Calculated properties

With LAK on r²SCAN geometries, we obtain for an O atom (neighbours Ga at 1.84 Å (which has 4 O), Zn at 1.92 Å (4 O), In at 2.33 Å (4 O); 3.23 Å from the defect) at an O vacancy (charge +1; the missing O was bonded to 1 In, 1 Ga and 2 Zn; nearest metals In at 1.9 Å, Zn at 2.3 Å, Zn at 2.4 Å, Ga at 2.7 Å and Zn at 3.6 Å) in InGaZnO4 in a low-density amorphous state at 5.24 g/cm³ (remark: a learned potential made the glass; this form is never the stable one in HSE06) a s-projected atomic spin population (PAW sphere) of 0.007 electrons and a p-projected spin density integrated over the atomic PAW sphere of 0.067 electrons.